Simulation summary

When MoAl12 [Im-3] is calculated with MS-PBEl, the density of states within about 0.4 eV of the Fermi level is 0.324 states/eV per atom.
We ran HSE06 on a (100)-oriented GaNiPt surface [C2/m, no. 12] (12.0-Å-thick slab) and found that its computed band gap is 0.00 eV.
When the (100) surface of Ag2GaBS4 [I-4] (8.2 Å film) is calculated with HSE06, the mean distance to the nearest neighbour is 2.094 Å, the distance between the film's outermost nuclei is 8.308 Å and the shortest distance between two atoms is 1.806 Å.
We ran AM05 on a substitutional Te impurity at the Ta site in O₅Ta₂ [Cmmm, no. 65] (12.5% Te-doped) (remark: doubtful) and found that its net spin moment of the cell is 0.332 μB and its largest spin moment on one atom is 0.071 μB.
We ran r2SCAN on ScS [P63/mmc] and found that its energy of formation is -2.10 eV per atom. Experimentally, ScS (NaCl type, Fm-3m) has a formation enthalpy of -413 kJ/mol (298 K).
When Cr₄Fe₅ [I4/mmm, no. 139] is calculated with PBEsol, the energy of formation is 0.05 eV per atom.
When a substitutional Ge impurity at the Ga site (next to 2 Ca, 8 Ga and 2 Ir) in CaGa₄Ir [Pmma, no. 51] (1-in-16 replacement) is calculated with PBEsol, the substitution energy is 0.18 eV.
We ran MACE-MPA-0 (machine-learned potential) on Si substituting for P in Ga6N3P2As [C222] (1 in 4) and found that its substitution energy is 1.54 eV.
We ran HSE06 on a neutral Al vacancy (4-fold site) in RhZn2Al6 [P31m] (27-atom cell) and found that its density of states within about 0.4 eV of the Fermi level is 0.324 states/eV per atom.
When Ta5Mo4 [I4/mmm] is calculated with LDA, the computed band gap is 0.00 eV.
When a 2D sheet of CaClO [C2/m, no. 12] (2-layer slab) is calculated with r2SCAN+D3(BJ), the hole mass (harmonic mean over directions) is 1.746 m_e.
When a substitutional P impurity at the Te site (site 1 of 6) in a sheet of BiSbSc₂Te₆ (1-in-12 replacement) is calculated with PBEsol (remark: doubtful), the net spin moment of the cell is 0.994 μB.
We ran PBEsol on a neutral Ga monovacancy in GaMgSc [P6₃/mmc, no. 194] (36-atom supercell, referenced to the pure elements) and found that its defect formation energy is 2.42 eV.
We ran r2SCAN on In substituting for Al in MnAlSi [P4/nmm] (1 in 8) and found that its density of states within about 0.4 eV of the Fermi level is 0.329 states/eV per atom, its spin polarisation near the Fermi level is 20.47 %, its net spin moment of the cell is 17.15 μB and its largest spin moment on one atom is 2.363 μB.
We ran HSE06 on neutral As on the In site (site 4 of 4) in ordered In₀.₅Ga₀.₅P₀.₃₇₅As₀.₆₂₅ [Pm, no. 6] (supercell of 32 atoms) and found that its computed widest gap near the Fermi level is 0.814 eV and its computed gap between filled and empty levels is 0.814 eV.
We ran HSE06 on Ag2SiSeTe2 [Cmc21] and found that its energy of formation is -0.21 eV per atom.
We ran PBEsol on a (100) surface slab of CaCu₄Mg₂ (ca. 8 Å thick, in the ordered crystal's own setting) and found that its work function is 3.92 eV.
When a substitutional Ti impurity at the Sc site in Au₄MgSc₂Sr [R3̄m, no. 166] (1-in-8 replacement) is calculated with r2SCAN, the substitution energy is 1.06 eV.
We ran r2SCAN on Cu4In3AlO8 [C2/m] and found that its lattice constant a is 11.61 Å, its lattice constant b is 3.181 Å and its lattice constant c is 11.16 Å.
We ran PBEsol on a substitutional Ag impurity at the Pd site (next to 2 Mn, 2 Ni and 8 Pd) in MnNiPd₆ [P4/mmm, no. 123] (1-in-24 replacement) and found that its density of states within about 0.4 eV of the Fermi level is 1.303 states/eV per atom, its spin polarisation near the Fermi level is -18.81 %, its net spin moment of the cell is 23.57 μB and its largest spin moment on one atom is 3.914 μB.
We ran PBEsol on neutral interstitial N in Ag₂IrZn₅ [C2/m, no. 12] (supercell of 32 atoms) and found that its density of states within about 0.4 eV of the Fermi level is 0.281 states/eV per atom.
When Mg substituting for In (site 4 of 5) in In5GaP2Sb4 [Pmm2] (1 in 10) is calculated with HSE06 (remark: doubtful: the cell isn't fully relaxed), the computed gap between filled and empty levels is 0.000 eV, the net spin moment of the cell is 0.250 μB and the largest spin moment on one atom is 0.096 μB.
We ran LDA on Hf₂Ir₃Y₂ [R3̄m, no. 166] and found that its computed band gap is 0.00 eV.
When a substitutional Rh impurity at the Si site in Mn5Si3-type Nb₅Si₃ (1-in-12 replacement) is calculated with SevenNet-0 (machine-learned potential), the substitution energy is 1.00 eV.